Computed values

We ran DFT-PBEsol on CdZnS$_2$ [#156] (+2% biaxial strain in (0001), no Poisson relaxation) and found that its hole effective mass (harmonic mean over directions) is 0.398 m₀, its energy difference ΔE with respect to the unstrained lattice is 6.958 meV per atom and its average in-plane stress (tensile positive) is 2.718 GPa.
We ran TASK on Li$_3$N [#191] ((0001) biaxial strain, ε = -2.4%) and found that its hole effective mass (harmonic mean over directions) is 1.154 m₀.
When SrS$_3$ [#41] ((001) biaxial strain, ε = -2.4%) is calculated with DFT (LDA), the hole effective mass (harmonic mean over directions) is 0.593 m₀, the energy difference ΔE with respect to the unstrained lattice is 6.298 meV per atom and the average in-plane stress (tensile positive) is -1.784 GPa.
We ran DFT-r2SCAN on LiNbS$_3$ [#148] and found that its hole effective mass (harmonic mean over directions) is 0.915 m₀.
We ran BEEF-vdW on PbZnSSe [#186] (remark: doubtful) and found that its hole effective mass (harmonic mean over directions) is 0.692 m₀.
We ran DFT-PBEsol on Ag$_4$Cd$_2$SiGeS$_8$ [#6] ((001) biaxial strain, ε = -1%) and found that its hole effective mass (harmonic mean over directions) is 0.581 m₀, its energy difference ΔE with respect to the unstrained lattice is 1.112 meV per atom and its average in-plane stress (tensile positive) is -0.767 GPa.
We ran AK13 on Zn$_2$Sb$_2$O$_7$ [#12] (+2.4% uniaxial deformation along [001], cell otherwise fixed) and found that its hole effective mass (harmonic mean over directions) is 3.432 m₀.
When AgGaS$_2$ [#166] (sheared by +2.25% between the [11$\bar{2}$0] and [1$\bar{1}$00] axes) is calculated with PBEsol+D3 (remark: doubtful), the hole effective mass (harmonic mean over directions) is 0.575 m₀.
We ran r²SCAN+D3(BJ) on pentaerythritol (C$_5$H$_{12}$O$_4$) (at 8 GPa) and found that its hole effective mass (harmonic mean over directions) is 1.847 m₀.
We ran vdW-DF2 on Li$_3$CrO$_8$ [#121] (remark: doubtful) and found that its hole effective mass (harmonic mean over directions) is 2.831 m₀.
We ran DFT-r2SCAN on TiSn$_3$S$_7$Se [#160] (under uniaxial strain of -2% in the [0001] direction) (remark: doubtful) and found that its hole effective mass (harmonic mean over directions) is 0.967 m₀.
We ran r²SCAN+D3(BJ) on In$_4$S$_2$Se$_3$Te [#6] (remark: doubtful: the gap is so narrow that the bands may be inverted) and found that its hole effective mass (harmonic mean over directions) is 0.470 m₀.
We ran HSE06+D3 on GeCl3F3Si [C2/m] (remark: doubtful) and found that its hole effective mass (harmonic mean over directions) is 2.190 m₀.
We ran DFT-r2SCAN on BaSbAsO$_6$ [#162] (remark: doubtful: two programs disagree under PBEsol) and found that its hole effective mass (harmonic mean over directions) is 3.702 m₀.
We ran OFR2 on Zn$_3$CrO$_6$ [#146] and found that its hole effective mass (harmonic mean over directions) is 0.801 m₀ and its 50th-percentile optical transition energy is 2.310 eV.
We ran vdW-DF3-opt2 on InGeS$_3$ [#162] and found that its hole effective mass (harmonic mean over directions) is 1.004 m₀.
When C$_4$H$_{12}$Br$_6$O$_4$Ta$_2$ [#2] (at 0.5 GPa) is calculated with HSE06+D3(BJ) (remark: doubtful), the hole effective mass (harmonic mean over directions) is 4.889 m₀.
We ran TASK on Be$_2$SSe [#122] ((100) biaxial strain, ε = -1%) and found that its hole effective mass (harmonic mean over directions) is 0.498 m₀.
When Hf$_2$ZrSiO$_8$ [#111] (with the lattice vectors of Hf$_2$ZrTiO$_8$) is calculated with LAK (remark: doubtful), the hole effective mass (harmonic mean over directions) is 3.353 m₀.
When AgCNS [#15] ((100) biaxial strain, ε = -1.5%) is calculated with DFT-PBEsol (remark: doubtful: it relaxed to a cell whose proportions differ from the given one's by over 8%), the hole effective mass (harmonic mean over directions) is 1.107 m₀, the energy difference ΔE with respect to the unstrained lattice is 0.173 meV per atom and the average in-plane stress (tensile positive) is -0.124 GPa.
When C2N2O6S2 [C2/c] (at 3 GPa) is calculated with DFT (LDA) (remark: doubtful), the hole effective mass (harmonic mean over directions) is 5.557 m₀.
We ran DFT-PBEsol on Pb$_4$CdSe$_5$ [#166] (remark: doubtful: the gap is so narrow that the bands may be inverted) and found that its hole effective mass (harmonic mean over directions) is 0.166 m₀.
When CoRh$_3$Bi$_4$S$_4$ [#146] is calculated with rSCAN, the hole effective mass (harmonic mean over directions) is 0.392 m₀.
We ran DFT-r2SCAN on BiO2 [C2/c] (+3% biaxial strain in the (100) plane, other dimensions held) (remark: doubtful) and found that its hole effective mass (harmonic mean over directions) is 2.493 m₀.
We ran DFT-r2SCAN on Mg2Ta2O7 [C2/m] (-1% uniaxial strain along [100]) and found that its hole effective mass (harmonic mean over directions) is 1.583 m₀, its 50th-percentile optical transition energy is 9.236 eV, its energy difference ΔE with respect to the unstrained lattice is 0.733 meV per atom and its uniaxial stress (tension positive) is -1.561 GPa.
When CsRbReO$_4$ [#82] is calculated with DFT-r2SCAN (remark: doubtful), the hole effective mass (harmonic mean over directions) is 7.853 m₀.
We ran DFT-PBEsol on PbHfS$_3$ [#221] (remark: doubtful) and found that its hole effective mass (harmonic mean over directions) is 0.742 m₀.
When SnSi$_2$O$_6$ [#21] ((001) biaxial strain, ε = -1.2%) is calculated with mBJ, the hole effective mass (harmonic mean over directions) is 2.442 m₀.
When NaLaTi$_2$O$_6$ [#123] is calculated with revTPSS (remark: doubtful), the hole effective mass (harmonic mean over directions) is 1.200 m₀.
We ran mBEEF on TlInCl$_6$ [#5] ((001) biaxial strain, ε = -3.6%) (remark: doubtful) and found that its hole effective mass (harmonic mean over directions) is 2.898 m₀.
When GaAlP$_2$ [#115] (at 2 GPa) is calculated with SCAN, the hole effective mass (harmonic mean over directions) is 0.306 m₀.
When C$_{15}$H$_{30}$InN$_3$O$_3$S$_3$ [#2] is calculated with DFT (LDA) (remark: doubtful), the hole effective mass (harmonic mean over directions) is 4.808 m₀.